gas-phase reaction of CuI with (CH$_3$)$_3$CNH$_2$ giving Cu((CH$_3$)$_3$CNH) and HI by ωB97X-D3(BJ) -> molar reaction entropy Δ$_r$S at T = 298 K and p = 1 bar -1.8 J/(mol K), vibrational zero-point term in Δ$_r$H -17.9 kJ/mol
the gas-phase silylation RuOF4 + Si2Cl6 → RuO(SiCl3)F3 + SiCl3F by ωB97X-D3(BJ) (remark: a species has a lower, rearranged form) -> molar reaction entropy Δ$_r$S at T = 298 K and p = 1 bar 17.6 J/(mol K), vibrational zero-point term in Δ$_r$H 0.1 kJ/mol
the gas-phase protolysis Pt(CH3)2CpCl + HCl → Pt(CH3)CpCl2 + CH4 by ωB97X-D3(BJ) -> molar reaction entropy Δ$_r$S at T = 298 K and p = 1 bar -8.6 J/(mol K), vibrational zero-point term in Δ$_r$H 6.3 kJ/mol
the gas-phase protolysis Ti(CH3)2Cp2 + N2H4 → Ti(NH2NH)(CH3)2Cp + CpH by ωB97X-D3(BJ) -> molar reaction entropy Δ$_r$S at T = 298 K and p = 1 bar 33.3 J/(mol K), vibrational zero-point term in Δ$_r$H -12.0 kJ/mol
bimolecular gas-phase exchange Nb(CH$_3$)Cl$_4$ + Al(CH$_3$)$_3$ → Nb(CH$_3$)$_2$Cl$_3$ + Al(CH$_3$)$_2$Cl by ωB97X-D3(BJ) -> molar reaction entropy Δ$_r$S at T = 298 K and p = 1 bar 0.7 J/(mol K), vibrational zero-point term in Δ$_r$H 2.7 kJ/mol
gas-phase reaction MoH2Cp2 + cyclo[CH2SiH2CH2SiH2] → MoH(CH2SiH2CH2SiH3)Cp2, second reactant: a molecular model of a carbosilane ring of two Si; surface modeled: a low-k organosilicate by ωB97X-D3(BJ) -> molar reaction entropy Δ$_r$S at T = 298 K and p = 1 bar -158.1 J/(mol K), vibrational zero-point term in Δ$_r$H 8.4 kJ/mol
the gas-phase protolysis Sn(OH)2Cl2 + H2O → Sn(OH)3Cl + HCl by ωB97X-D3(BJ) -> molar reaction entropy Δ$_r$S at T = 298 K and p = 1 bar 4.0 J/(mol K), vibrational zero-point term in Δ$_r$H -6.7 kJ/mol
the gas-phase protolysis Al(CH3CH(CH3)O)(CH3)2 + HBr → Al(CH3)2Br + CH3CH(CH3)OH by ωB97X-D3(BJ) -> molar reaction entropy Δ$_r$S at T = 298 K and p = 1 bar 18.5 J/(mol K), vibrational zero-point term in Δ$_r$H 12.0 kJ/mol
homogeneous gas-phase conversion of ZrF$_4$ to Zr(N(CH$_3$)$_2$)F$_3$ by ligand exchange with Al(N(CH$_3$)$_2$)3 releasing Al(N(CH$_3$)$_2$)2F by ωB97X-D3(BJ) -> molar reaction entropy Δ$_r$S at T = 298 K and p = 1 bar 42.1 J/(mol K), vibrational zero-point term in Δ$_r$H -0.6 kJ/mol
the gas-phase protolysis MoCp2Cl2 + HCOOH → Mo(HCOO)Cp2Cl + HCl by ωB97X-D3(BJ) -> molar reaction entropy Δ$_r$S at T = 298 K and p = 1 bar -33.4 J/(mol K), vibrational zero-point term in Δ$_r$H -11.3 kJ/mol
gas-phase reaction LaCp2(nPr) → LaCp2 + nPr by PBE0-D3(BJ) (remark: not checked against measurements) -> ΔS of reaction at T = 298 K and p = 1 bar 196 J/(mol K)
formation of RhH(Me-amd)(GeH$_3$)(CO) from Rh(Me-amd)(CO) and GeH$_4$ by gas-phase oxidative addition, Me-amd: N,N'-dimethylacetamidinate by ωB97X-D3(BJ) -> molar reaction entropy Δ$_r$S at T = 298 K and p = 1 bar -151.5 J/(mol K), vibrational zero-point term in Δ$_r$H 7.3 kJ/mol
insertion Pt(CH$_3$)$_2$(CO)$_2$(g) + SiHCl(g) → Pt(SiHClCH$_3$)(CH$_3$)(CO)$_2$(g) by ωB97X-D3(BJ) -> molar reaction entropy Δ$_r$S at T = 298 K and p = 1 bar -174.9 J/(mol K), vibrational zero-point term in Δ$_r$H 10.7 kJ/mol
the gas-phase ligand exchange Rh(CH2CHCH2)(CO)2 + Ga(CH3)3 → Rh(CH3)(CO)2 + Ga(CH2CHCH2)(CH3)2 by ωB97X-D3(BJ) -> molar reaction entropy Δ$_r$S at T = 298 K and p = 1 bar 35.9 J/(mol K), vibrational zero-point term in Δ$_r$H -3.3 kJ/mol
gas-phase abstraction by H from Sb(N(CH$_3$)$_2$)3, giving Sb(CH$_3$NCH$_2$)(N(CH$_3$)$_2$)2 + H$_2$ by ωB97X-D3(BJ) -> molar reaction entropy Δ$_r$S at T = 298 K and p = 1 bar 30.9 J/(mol K), vibrational zero-point term in Δ$_r$H -10.3 kJ/mol
homogeneous gas-phase protolytic reaction between SiHClI$_2$ and HCl producing SiCl$_2$I$_2$ and H$_2$ by ωB97X-D3(BJ) -> molar reaction entropy Δ$_r$S at T = 298 K and p = 1 bar -33.7 J/(mol K), vibrational zero-point term in Δ$_r$H -9.4 kJ/mol
gas-phase addition pathway from MoO$_2$Cl$_2$ + GeH$_4$ to Mo(GeH$_3$O)(OH)Cl$_2$ by ωB97X-D3(BJ) -> molar reaction entropy Δ$_r$S at T = 298 K and p = 1 bar -109.2 J/(mol K), vibrational zero-point term in Δ$_r$H 11.5 kJ/mol
bimolecular gas-phase exchange NbI$_5$ + SiCl$_4$ → NbClI$_4$ + SiCl$_3$I by ωB97X-D3(BJ) -> molar reaction entropy Δ$_r$S at T = 298 K and p = 1 bar 20.6 J/(mol K), vibrational zero-point term in Δ$_r$H -0.4 kJ/mol
vapor-phase ligand metathesis of PtCl2(CO)2 with Al(C2H5)3 giving Pt(C2H5)Cl(CO)2 and Al(C2H5)2Cl by ωB97X-D3(BJ) -> molar reaction entropy Δ$_r$S at T = 298 K and p = 1 bar 6.7 J/(mol K), vibrational zero-point term in Δ$_r$H 4.8 kJ/mol
abstraction reaction Al(C$_2$H$_5$)$_3$ + F → Al(C$_2$H$_4$)(C$_2$H$_5$)$_2$ + HF in the gas phase by ωB97X-D3(BJ) -> molar reaction entropy Δ$_r$S at T = 298 K and p = 1 bar 10.1 J/(mol K), vibrational zero-point term in Δ$_r$H -7.5 kJ/mol
bimolecular gas-phase exchange Nb(CH$_3$)F$_4$ + Al(CH$_3$)$_3$ → Nb(CH$_3$)$_2$F$_3$ + Al(CH$_3$)$_2$F by ωB97X-D3(BJ) -> molar reaction entropy Δ$_r$S at T = 298 K and p = 1 bar 4.2 J/(mol K), vibrational zero-point term in Δ$_r$H 1.6 kJ/mol
the gas-phase protolysis Rh(EtCp)(CO)2 + CH3SH → Rh(CH3S)(CO)2 + EtCpH, EtCpH: 1-ethylcyclopentadiene by ωB97X-D3(BJ) -> molar reaction entropy Δ$_r$S at T = 298 K and p = 1 bar 9.7 J/(mol K), vibrational zero-point term in Δ$_r$H 3.1 kJ/mol
the gas-phase protolysis AlCl3 + CH3SH → Al(CH3S)Cl2 + HCl by ωB97X-D3(BJ) -> molar reaction entropy Δ$_r$S at T = 298 K and p = 1 bar -5.5 J/(mol K), vibrational zero-point term in Δ$_r$H -3.8 kJ/mol
bimolecular gas-phase exchange Nb(CH$_3$)$_2$Cl$_3$ + Al(CH$_3$)$_3$ → Nb(CH$_3$)$_3$Cl$_2$ + Al(CH$_3$)$_2$Cl by ωB97X-D3(BJ) -> molar reaction entropy Δ$_r$S at T = 298 K and p = 1 bar 4.8 J/(mol K), vibrational zero-point term in Δ$_r$H -0.6 kJ/mol